Simulation summary

Compound  Symmetry  Functional  Calculated energy band gap [eV]
Sb3AsSe6  P21/m  HSE06+D3  0.4